DFT results

Task: estimate the PET-OMat-S (machine-learned potential) result for an isolated sheet of Ge3Sb6SeS2Te9.
Answer: E_form -0.13 eV per atom

Q: What does PBE+D3(BJ) give for rhombohedral PbZnSe2 in R3m, rhombohedral?
A: The average electron effective mass is 0.17 m_e.

Q: What does r2SCAN give for neutral V(In) in hexagonal Au2InGa2 in P6_3/mmc, hexagonal (30 atoms per supercell, pure elements as reference)?
A: The formation enthalpy is 1.55 eV.

Task: estimate the LAK result for Y2Zr2O7 pyrochlore.
Answer: average electron effective mass 0.78 m_e

Task: estimate the HSE06@PBE result for a (001)-oriented surface of monoclinic YNbO4 in P2/c, monoclinic (7.9 Å thick layer).
Answer: IP 8.40 eV

Q: What does r2SCAN give for monoclinic Hf4Zr2C5N in Cm, monoclinic?
A: The E_form is -1.33 eV per atom.

Task: estimate the PBE result for a (001)-oriented surface of monoclinic PbSeO3 in P2_1/m, monoclinic (19.2 Å thick layer) (remark: doubtful: the cells may differ in a second way, such as a distortion that only some of them made, so their differences needn't come from the stated change).
Answer: average nearest-neighbor distance ⟨d_NN⟩ 1.871 Å, distance between the top and bottom atomic planes of the slab 17.71 Å and minimum distance between any two atoms 1.696 Å

Task: estimate the PBEsol result for rhombohedral MgZnSe2 in R3m, rhombohedral.
Answer: a-axis lattice constant 4.082 Å and c-axis length 20.13 Å

Task: estimate the LDA result for monoclinic Ga2Al3As5 in Cm, monoclinic (remark: doubtful: it includes the strain energy of another functional's geometry).
Answer: E_form -0.40 eV per atom

Task: estimate the PET-OMAD-S (machine-learned potential) result for Li(Ru) in L21 TiRu2Al (on 1 of 16 sublattice sites).
Answer: ΔE_sub 1.26 eV

Q: What does PBEsol give for Bi substituting for Ti in Sr3ZrTi2O9 in P-3 (1 in 6)?
A: The a-axis lattice constant is 5.670 Å, the c-axis length is 6.954 Å, the mean dopant-site bond length (CN = 6) is 2.170 Å and the per-atom volume change ΔV/V_0 is 3.451 %.

Q: What does r2SCAN give for a (100)-oriented surface of monoclinic Ga6P3Sb2As in C2, monoclinic (6.1 Å thick layer)?
A: The IP is 5.36 eV.

Q: What does vdW-DF-C09 give for a neutral Ge vacancy (site 3 of 4) in GeSi2 in P3m1 (48-atom cell, Ge-rich) (remark: doubtful: it includes the strain energy of another functional's geometry)?
A: The formation enthalpy is 2.43 eV.

Q: What does r2SCAN+D3(BJ)-ATM+SOC give for In substituting for Si in WSiC2 in P63mc (1 in 8) (remark: doubtful: it includes the strain energy of another functional's geometry)?
A: The ΔE_sub is 2.29 eV.

Q: What does PBE give for a neutral Si-on-Ge antisite (site 2 of 2) in Ge2SiN4 in P21/m (28-atom cell, from the pure elements)?
A: The formation enthalpy is -2.40 eV.

Task: estimate the r2SCAN result for monoclinic ZrSnS2Se2 in Pm, monoclinic.
Answer: computed band gap 0.00 eV